DFT results

Task: estimate the PET-MAD-S 1.6 (machine-learned potential) result for MgGePAs (I2₁2₁2₁).
Answer: bulk modulus 61 GPa

Q: What does r2SCAN give for MnSnAl (P4₂/mmc) (remark: doubtful)?
A: The bulk modulus is 75 GPa.

Q: What does PET-OMat-S (machine-learned potential) give for Ag₂LaZn₃ (P6/mmm)?
A: The bulk modulus is 73 GPa.

Q: What does MACE-MPA-0 (machine-learned potential) give for CaMgCu (P4/nmm)?
A: The bulk modulus is 35 GPa.

Q: What does PBEsol give for Lu₂SSeH₂ (P3̄m1)?
A: The bulk modulus is 99 GPa.

Q: What does PET-OMAD-S+D3(BJ) (machine-learned potential) give for InGa₃Al₂Sb₆ (C222)?
A: The bulk modulus is 52 GPa.

Task: estimate the MACE-MPA-0 (machine-learned potential) result for CsBeAs (P6̄m2).
Answer: bulk modulus 41 GPa

Task: estimate the HSE06 result for Ca₂MgZn₃ (R3̄m).
Answer: bulk modulus 39 GPa